DFT results

2H-AlN, C-Ca pair (C_N–Ca_Al), charge -1, spin 1/2, about C3v symmetry, nucleus: N with 4 Al at 1.87 to 1.90 Å, 2.86 Å from the atom with the most spin, mean of 3 alike / DD-PBE0 on HSE06 geometries / ¹⁴N isotropic hyperfine coupling constant: 8.49 MHz / axial part b of the ¹⁴N hyperfine interaction (A∥ = a_iso + 2b): 2.35 MHz / CQ(¹⁴N): 0.22 MHz / N↑ − N↓ in the atom's Voronoi cell: 0.043 electrons
wurtzite GaN in P63mc, #186, As-Ca pair (As_N–Ca_Ga), charge 0, spin 1/2, about C3v symmetry, nucleus: N with 3 Ga at 1.88 to 1.91 Å and 1 Ca at 2.19 Å, 3.52 Å from the atom with the most spin, mean of 3 alike / HSE06 / ¹⁴N isotropic hyperfine coupling constant: 1.50 MHz / axial part b of the ¹⁴N hyperfine interaction (A∥ = a_iso + 2b): 1.08 MHz / CQ(¹⁴N): -2.95 MHz / electric field gradient asymmetry parameter: 0.13 / N↑ − N↓ in the atom's Voronoi cell: 0.019 electrons / integrated s spin density inside the atomic PAW sphere: 0.001 electrons